Computed values

electron-induced ion-pair dissociation of gaseous AuCl(NH$_{3}$) into NH$_{3}$⁺ and AuCl⁻ by ωB97M-V//ωB97X-D3(BJ) (remark: not checked against measurements) → thermodynamic energy threshold E$_{thr}$ at 0 K 10.01 eV
dissociative attachment of a free electron to TiClI (gas phase, products TiI⁻ and Cl) by r2SCAN-D4//ωB97X-D3(BJ) (remark: not checked against measurements) → thermodynamic energy threshold E$_{thr}$ at 0 K 3.96 eV